{"compound": "cubic sodium tantalate", "system": "+3% (001) biaxial strain", "method": "GGA-PBEsol", "theoretical minimum direct band gap [eV]": 2.862, "lab value": "unstrained NaTaO3 (perovskite, Pnma): band gap = 4.0 eV (approximate)"}
{"compound": "YTaCl8", "space_group": "P2", "method": "HSE03", "theoretical minimum direct band gap [eV]": 2.922}
{"compound": "TiPtSi", "space_group": "F-43m", "system": "-2.4% biaxial strain in the (001) plane", "method": "PBE0", "theoretical minimum direct band gap [eV]": 3.122}
{"compound": "Ga2Al2SnO8", "space_group": "C2/m", "system": "+1% uniaxial strain along [001]", "method": "mBJ", "theoretical minimum direct band gap [eV]": 4.463}